Computed values

DFT (r2SCAN) run on Nb2Ga (I4/mmm) finished: cell length a = 3.436 Å, cell parameter along the c axis = 8.689 Å, D_calc = 8.275 g/cm³, average distance from each atom to its closest neighbor = 2.819 Å, average distance from Nb to its 10 nearest neighbors = 2.844 Å
WC run on Tl2TcCl6 (Fm-3m), neutral Tc_Tl center, 36-atom cell (remark: doubtful: the average over energy may be far from the value at the Fermi level itself, and can even change the other way) finished: DOS near EF (about ±0.4 eV) = 0.945 states/eV per atom
hybrid DFT (HSE06) run on famatinite Cu3SbS4 (I-42m), Se_Sb center, 1 in 4 finished: DOS near EF (about ±0.4 eV) = 0.165 states/eV per atom
SevenNet-l3i5 (machine-learned potential) run on CoNi4Si10 (I4/m) (remark: without LO-TO splitting) finished: highest Γ-point phonon frequency = 364 1/cm
HSE12s run on TaIr5(100) slab (Cmmm), 5.8 Å film (remark: doubtful: it includes the strain energy of another functional's geometry) finished: surface energy per unit area = 3.73 J m⁻²
hybrid DFT (HSE06) run on ordered InP0.5Sb0.5(10-10) slab (P-3m1), 3.4 Å film (remark: doubtful) finished: WF = 4.61 eV
TM run on Pd3Se4 (R-3m), P_Se center (site 1 of 2), 1 in 16 (remark: doubtful: it includes the strain energy of another functional's geometry) finished: substitution energy = 0.76 eV
DFT (r2SCAN) run on Ir3Rh (P63/mmc) finished: DOS near EF (about ±0.4 eV) = 1.135 states/eV per atom
rev-vdW-DF2 run on CuGaOS (P21/c), (001) surface, 14.7 Å film finished: EA = 4.48 eV
r²SCAN+rVV10 run on Sc2CoSi2 (P4/mbm), (100) surface, 6.1 Å film finished: surface energy per unit area = 2.00 J m⁻²
DFT (LDA) run on MoAl4(100) slab (I4/m), 13.1 Å film (remark: doubtful: it includes the strain energy of another functional's geometry) finished: surface energy per unit area = 1.99 J m⁻²
r²SCAN+SOC run on ordered Ta0.25Nb0.75As0.25P0.75 (Cm), Ge_P center (site 5 of 6), 1 in 12 finished: DOS near EF (about ±0.4 eV) = 0.311 states/eV per atom
hybrid DFT (HSE06) run on NaLiTe (Pnma) finished: calculated widest DOS gap near the Fermi level EF = 3.237 eV, calculated energy separation between the highest filled and lowest empty states = 3.237 eV
HISS run on ThIrBi(110) slab (F-43m), 9.6 Å film finished: calculated energy gap = 0.52 eV
r²SCAN+rVV10 run on HgCrF6 (R-3), Cd substituting for Hg, 1 in 4 finished: net spin magnetisation per cell = 8 μ_B
BLYP run on VSnS4 (P21/c), neutral Va_V center, 24-atom cell, from the pure elements (remark: doubtful: it includes the strain energy of another functional's geometry) finished: formation energy E_f = 2.67 eV
MACE-MPA-0 (machine-learned potential) run on BeSeO (P213) (remark: doubtful: the cell and its end members may not have kept one structure) finished: mixing energy relative to BeO2 and BeSe2 in the Pa-3 structure = 69.14 meV/atom
AM05 run on eulytite (Bi4Si3O12), Sb_Bi center, 1 in 8 (remark: doubtful: it includes the strain energy of another functional's geometry) finished: substitution energy = 0.03 eV
DFT (r2SCAN) run on δ′-NbN, F_N center, 5.56% F finished: cell length a = 2.975 Å, cell parameter along the c axis = 5.625 Å, mean dopant–neighbour distance over the 6 closest atoms = 2.320 Å, relative variation of the volume per atom = 1.157 %
LDA+U run on LaTiSnO6 (I-4) (remark: doubtful: the cell and its end members may not have kept one structure) finished: mixing energy relative to LaTi2O6 and LaSn2O6 in the I-42m structure = 4.487 meV/atom
DFT (LDA) run on AuGaTe3(001) slab (P-1), 12.5 Å film (remark: doubtful) finished: WF = 5.14 eV
WC run on Ta2W(001) slab (I4/mmm), 4.9 Å film finished: WF = 3.71 eV
hybrid DFT (HSE06) run on LiZrMn2Se6 (P-3m1), neutral Zr_i center, 30-atom cell, from the pure elements (remark: doubtful: it includes the strain energy of another functional's geometry) finished: formation energy E_f = -3.85 eV
DFT (r2SCAN) run on Ti8AlSb2 (C2/m) (remark: doubtful: it includes the strain energy of another functional's geometry) finished: enthalpy of formation = -0.34 eV/atom